Calculated properties

| Crystal | Space group | System | Method | Remark | Result |
|---|---|---|---|---|---|
| reaction Al(N(CH3)2)Br2* → Al(N(CH3)2)Br* + Br* on Al-terminated D023-ZrAl3(110) | - | - | harmonic transition-state theory on r2SCAN+rVV10//rev-vdW-DF2 | the same calculation in rev-vdW-DF2 missed its lab check on barriers | log10 of the forward rate constant in s⁻¹ (200 °C) 11.6; log10 of the forward rate constant in s⁻¹ (300 °C) 11.7; log10 of the forward rate constant in s⁻¹ (400 °C) 11.9; log10 of the backward rate constant in s⁻¹ (300 °C, per site at unit coverages) 10.7; log10 of the reaction probability per collision from the gas (300 °C) 0.0 |
| O vacancy near the interface between amorphous SiO2 and monolayer MoS2, SiO2 on top | - | 4.5 Å into the amorphous SiO2 from interface 1, total charge 0, reaction: Si-Si + H2O → Si-OH + H-Si | HISS | one path at one site in one model; may include a change elsewhere in the stack; the reactants have a lower arrangement; not checked against measurements | forward barrier 2.39 eV |
| (La_Zr, V_O) defect pair at the 180° domain wall parallel to (100) in the polar orthorhombic Pca2₁ phase of ZrO2 | - | tetragonal order reversed, polar layers in registry, q = +1 e, defect sites (0, 0, 0) and (-0.25, -0.25, 0.25) referred to the non-polar parent cell, O site with CN = 3, 1 defect / 51 Å² of wall | r2SCAN on r2SCAN+rVV10 geometries | not checked against measurements; uncorrected for its images' field, which can attract the wall | size of its energy difference between the two domains 0.003 eV |
| reaction NO* → N* + O* on Al/Cu-terminated θ-CuAl2(101) | - | - | rev-vdW-DF2 | this method missed its lab check | activation barrier from the adsorbed reactant 0.06 eV |
| orthorhombic RhSi | #62 | C interstitial migration, at the highest-energy transition state for diffusion along [100], C coordinated by 3 Rh and 2 Si | r2SCAN | - | vibrational energy ħω of C in the fixed host (lower of two modes across the path) 55 meV; vibrational energy ħω of C in the fixed host (higher of two modes across the path) 91 meV |
| surface reaction CH3C(O)2CHC(CH2)O* + O* ⟶ CH3C(O)2CC(CH2)O* + OH* on the Mo(111) slab | - | - | rev-vdW-DF2 | - | C-H distance in the transition state (breaking bond) 1.44 Å; H-O distance in the transition state (forming bond) 1.27 Å; magnitude of the transition state's imaginary frequency (rigid slab) 1418 cm-1; net Bader charge on the adsorbate in the transition state -3.15 e; zero-point correction to the forward barrier -0.17 eV |
| Cd (single atom) / free-standing pristine 1L GaS | - | at the site where it adsorbs | r2SCAN+rVV10 | - | Bader charge of Cd 0.04 e; Hirshfeld moment of Cd 0.00 μB; net spin moment 0.0 μB; shortest Cd-S distance 3.74 Å |
| a single Cu adatom on Pt(111) with a quarter monolayer of I | - | - | transition-state theory on r2SCAN+rVV10 | not checked against measurements; the program warned about an electronic state; the slab's magnetism may be an artefact; the added element's arrangement is assumed; the prefactor is assumed, and may be tenfold off | rate per path of hopping in the easiest direction (25 °C) 2.3e+06 s⁻¹; rate per path of hopping in the easiest direction (100 °C) 5.6e+07 s⁻¹; rate per path of hopping in the easiest direction (250 °C) 2.3e+09 s⁻¹; rate per path of hopping in the easiest direction (400 °C) 2e+10 s⁻¹ |
| polar orthorhombic HfO2 | #29 | C_O, O site with Hf coordination number 4 and average bond distance 2.18 Å, supercell moment 1 μB for charge -1, 0 μB for charge -2 | DD-r2SCAN | - | transition level above valence band (-1/-2) 3.59 eV; transition level below conduction band (-1/-2) 3.29 eV |
| product complex of the gas-phase ligand exchange NiH(tmeda)Cl + SiH4 → NiH2(tmeda) + SiH3Cl | - | triplet; tmeda: tetramethylethylenediamine | ωB97X-D3(BJ) (ωB97X-V for some structures) | a ground state's spin is unsure | entropy at 298 K and 1 bar relative to the separated reactants -149.4 J/(mol K) |
| β-H elimination from adsorbed CpRu(CO)2(C2H5) to CpRu(CO)2(C2H4)* + H* on Ru(10-15) precovered with 4.1 C2H5/nm² | - | lateral cell area: 1.69 nm² | rev-vdW-DF2 | this method missed its lab check on clean surfaces' barriers | activation barrier from the adsorbed reactant 1.10 eV |
| monoclinic ZrO2 | - | Ta_Zr–Cl_O complex, charge +1, spin 1/2, on the O site with 3 Zr at a mean 2.09 Å, about C1 symmetry, nucleus: Zr with 7 O at 2.05 to 2.26 Å, 3.49 Å from the atom with the most spin | HSE06 | hardly checked against measurements for such a metal; the isotropic part lacks core polarization | axial ⁹¹Zr hyperfine coupling b (A∥ = a + 2b) 0.60 MHz |
| bare (110)-oriented tantalum surface | - | ordered monolayer of the carboxylic acid C12H24O3 (R-COOH → RCOO* + ½ H2, R = 11-hydroxyundecyl), 4.35 molecules per square nanometre, with 1 in the computational cell | rev-vdW-DF2 | not checked against measurements; a carboxylate has bent over, and binds through its carbon too | reaction energy per molecule (from the uncoated surface and the gas, negative if favourable) -4.24 eV; reaction energy per area (from the uncoated surface and the gas, negative if favourable) -18.4 eV/nm² |
| zinc-blende GaP | - | v_P–Si_Ga complex, charge +1, spin 1/2, about Cs symmetry, nucleus: P with 1 Si at 2.29 Å and 3 Ga at 2.39 Å, 2.29 Å from the atom with the most spin, mean of 2 alike | HSE06 | this charge is never the stable one; the isotropic part lacks core polarization | isotropic ³¹P hyperfine coupling a 67.1 MHz; axial ³¹P hyperfine coupling b (A∥ = a + 2b) 15.9 MHz |
| Si(100)-(2×1), with one I on each dimer atom | - | etch step (*Si)2(*SiI)SiI + HF(g) → (*Si)2SiIF + *SiHI (HF breaking the Si-Si dimer bond), 1.18 nm² cell | r2SCAN+rVV10 | not checked against measurements; includes the strain of a crowded layer | adsorption energy before reaction (negative if bound) -0.24 eV; reaction energy (from the separated reactants to the product) 0.21 eV |
| the reaction Si3H8* → SiH3SiH2SiH2* + H* on Si-terminated C54-TiSi2(111) precovered with 5.9 I per nm² | - | 1.36 nm² cell | harmonic transition-state theory on optB88-vdW//rev-vdW-DF2 | the same calculation in rev-vdW-DF2 missed its lab check on clean surfaces' barriers; the layer has a lower arrangement that the search missed; the layer rearranges into a higher form than its reference, and a lower one may exist; any barrier to entering the layer is left out | log10 of the reaction probability per collision from the gas (300 °C, if the layer doesn't block it) -6.2 |
| cubic Ni3Si | #221 | S bound to the Si vacancy, S coordinated by 12 Ni, vacancy formation energy included, S from H2S releasing H2, removed Si referenced to elemental Si | PBEsol on rescaled r2SCAN geometries | not checked against measurements | solution energy (without zero-point energy) 2.54 eV; solution energy (with zero-point energy from r2SCAN) 2.42 eV |
| NiCp(NO) adsorbed on Ni-terminated δ-Ni2Si(100) (axes b < a < c) precovered with 13.4 Si per nm² | - | lateral cell area: 1.05 nm² | optB88-vdW//rev-vdW-DF2 | the same calculation in rev-vdW-DF2 missed its lab check on clean surfaces; an adsorbed state may be short-lived; an adsorbate's ring lies on the surface, and has nearly left its metal; it binds differently on the clean surface | change in adsorption energy from the clean surface (positive if weaker) -0.09 eV |
| lone lead adatom on suspended monolayer 1H-WSe2 with one W vacancy and its entire first Se coordination shell of six atoms also vacant | - | - | HSE06+rVV10 on r2SCAN+rVV10 geometries | the same calculation in r2SCAN+rVV10 missed its lab check; the empty opening is metastable | binding energy (at its deepest site, against the free atom, positive if bound) 6.70 eV; energy relative to an adatom on the pristine sheet (at its deepest site) -5.76 eV |
| Mg substituting for one Mo atom at a depth of 1.2 Å in Si-terminated hexagonal MoSi2(10-11) | - | Mg shifts off the site during geometry optimization | RPBE on rescaled rev-vdW-DF2 geometries | the same calculation in rev-vdW-DF2 missed its lab check on pure metals | substitution energy (Mg taken from solid Mg, Mo returned to solid Mo) 1.30 eV; segregation energy (from the like site 4.6 Å deep, negative if this site is favored) -1.34 eV |
| interstitial N near the interface of Si4O5N2 on Si(001) | - | 1.5 Å into the Si from interface 2, bonded to 3 Si at charge +1, bonded to 2 Si at charge -1 | r2SCAN | one site in one model; includes a wider rearrangement of the stack; its rebonding leaves an atom further out short of a bond; the same calculation in HSE06 missed its lab check | transition level above valence band of Si (0/-1) 0.57 eV |
| amorphous In-Zn mixed oxide with a molar In-to-Zn ratio of 2:1 | - | O atom (bonded to 4 In at 2.11 to 2.24 Å) (the higher in coupling of 2 such), undefected host, quenched structure no. 7 | r2SCAN | such values missed their lab check; a learned potential made the glass | quadrupole coupling C_Q of ¹⁷O 3.45 MHz; field-gradient asymmetry η 0.26 |
| CH3OH* → CH3O* + H* step on an Rh(111) slab with 2.5 Me-amd per nm² already adsorbed | - | 1.57 nm² cell, Me-amd: N,N'-dimethylacetamidinate | optB88-vdW//rev-vdW-DF2 | the same calculation in rev-vdW-DF2 missed its lab check on clean surfaces' barriers | activation barrier from the adsorbed reactant 0.81 eV; reverse activation barrier from the separately adsorbed products 0.76 eV |
| amorphous-phase Mo45Si30N25 | - | amorphized by a melt-quench cycle | LDA on PBEsol geometries | a learned potential made the glass | density of states at the Fermi level 0.49 states/(eV atom) |